Calculated properties

## zinc-blende gallium arsenide (F-43m), Fe interstitial defect (Fe_i), defect charge +1, electron spin 3/2, point symmetry close to C_3v
HSE06 hybrid DFT results
net spin on all the As atoms: 0.05 electrons
net spin on all the Fe atoms: 2.90 electrons
net spin on all the Ga atoms: 0.05 electrons